[GFN1-xTB (tight binding)] AsB6P5 [Cm, No. 8]: average volume per atom = 12.2 Å3/atom
[r2SCAN] Cd2MgTe6Zn3 [Pmm2, No. 25]: heat of formation = -0.63 eV per atom
[r2SCAN] CSc6Si [P2/m, No. 10]: average volume per atom = 22.2 Å3/atom
[MACE-MPA-0 (machine-learned potential)] alpha-NbO2 [I41/a]: wavenumber of the lowest-lying optical phonon at the Brillouin zone centre (negative if imaginary) = 68.09 cm^-1
[PBEsol] Al3Ti2W [Amm2, No. 38]: average volume per atom = 15.4 Å3/atom
[SCAN+rVV10] CdCl2-type cobalt chloride [R-3m, No. 166]: net magnetization = 1.00 μB per atom
[PBEsol] Ag2SSe3SiZn [Cm, No. 8], biaxially strained by +2.4% in the (001) plane, cell otherwise fixed: conduction-band effective mass = 0.10 m_0
[r2SCAN] FeCo3Pd4Ni6 [Pm]: average volume per atom = 12.2 Å3/atom
[PBEsol] AuCoFeV [Pmmm, No. 47] (remark: doubtful): ν_VRH = 0.243, longitudinal wave velocity of the polycrystalline aggregate = 5.509 km s⁻¹, aggregate shear-wave velocity VS = 3.209 km s⁻¹, Debye temperature from elastic constants = 456.9 K
[PBEsol] ordered Zr0.5Ti0.5TaN2 [Pmm2, No. 25], -1% (001) biaxial strain: average DOS within approximately ±0.2 eV of the Fermi level = 0.359 states/eV per atom, ΔE vs. the undeformed cell = 4.539 meV atom⁻¹, mean biaxial stress (tension positive) = -6.836 GPa
[PBEsol] CrMoSb4 [Cm, No. 8]: net magnetization = 0.00 μB per atom
[WC] Sc4AuHgC2 [P-6m2]: average DOS within approximately ±0.2 eV of the Fermi level = 0.730 states/eV per atom
[r2SCAN] gallium vanadate [C2/m, No. 12]: reciprocal of the direction-averaged inverse hole effective mass = 2.140 m_0
[r2SCAN] AgAu6Ti [C2/m, No. 12]: heat of formation = -0.19 eV per atom
[LDA] BiSbSe2Te [P3m1, No. 156]: average volume per atom = 28.6 Å3/atom
[r2SCAN] Be3CdHg3S7 [R3m, No. 160], -1% axial strain in the [0001] direction: reciprocal of the direction-averaged inverse hole effective mass = 0.388 m_0, ΔE vs. the undeformed cell = 0.835 meV atom⁻¹, uniaxial normal stress (compression negative) = -1.261 GPa
[PET-OMat-S (machine-learned potential)] Al3Cu3Ni [R3m, No. 160]: K0 = 120 GPa
[SCAN] Cd4ZnO5 [R3m] (remark: doubtful: it includes the strain energy of another functional's geometry): heat of formation = -1.23 eV per atom
[SevenNet-l3i5 (machine-learned potential)] BaClTe [C2/m, No. 12] (remark: doubtful: it relaxed to a cell whose proportions differ from the given one's by over 8%): Voigt–Reuss–Hill shear modulus = 7.13 GPa, Young's modulus (Voigt–Reuss–Hill average) = 18.88 GPa, ν_VRH = 0.324, longitudinal wave velocity of the polycrystalline aggregate = 2.470 km s⁻¹, aggregate shear-wave velocity VS = 1.259 km s⁻¹, Debye temperature from elastic constants = 126.1 K
[r2SCAN] Al8CoNiRh6 [I4/mmm, No. 139], +3% (001) biaxial strain: strain perpendicular to the (001) plane = -1.998 %
[PET-OMat-S (machine-learned potential)] Co6PdRh [P-6m2, No. 187]: average volume per atom = 11.9 Å3/atom
[r2SCAN] TaPt6Sb [P4/mmm] (remark: without LO-TO splitting): ω_max(Γ) = 173 cm^-1
[SevenNet-l3i5 (machine-learned potential)] Nb6Pd7 [R-3m]: average volume per atom = 16.7 Å3/atom
[r2SCAN] Ni6Pd2Pt [C2/m, No. 12], constrained to the PtPd2Cu6 lattice: average DOS within approximately ±0.2 eV of the Fermi level = 1.124 states/eV per atom, spin polarization near the Fermi level = -75.89 %, highest spin magnetic moment among all atomic sites = 0.965 μB
[HSE06] MgCdCl2 [P63/mmc]: computed minimum direct band gap = 1.052 eV
[r²SCAN+D3(BJ)] PtS6SnTi [R3, No. 146]: reciprocal of the direction-averaged inverse hole effective mass = 0.996 m_0
[SCAN] AgMg4Pd2Rh [R-3m, No. 166]: optical reflectance for 589 nm light = 64.85 %, n(589 nm) = 1.687, imaginary refractive index (589 nm) = 3.461, n(193 nm) = 1.008, imaginary refractive index (193 nm) = 1.279
[PBEsol] Ba3FeO8Ru [R3m, No. 160]: average volume per atom = 15.6 Å3/atom
[mTASK] C2LiNiO6 [R-3, No. 148]: highest spin magnetic moment among all atomic sites = 2.106 μB
[r2SCAN] Cd2GaNaO4 [I-42m, No. 121]: reciprocal of the direction-averaged inverse hole effective mass = 0.709 m_0
[PET-OMAD-S+D3(BJ) (machine-learned potential)] ordered Ta0.5Nb0.5N [Imm2, No. 44], -3% (001) biaxial strain: average volume per atom = 10.0 Å3/atom
[HSE06] AcCuF6 [R-3m, No. 166] (remark: not the ground state): computed band-gap energy = 3.50 eV